Within HSE06, substitutional Pb on the Al site (Pb_Al) in cubic AlP is found to have a nearest-neighbour Pb–P distance, charge state +1 of 2.56 angstrom and an off-center displacement of Pb (charge state +1) of 0.07 angstrom.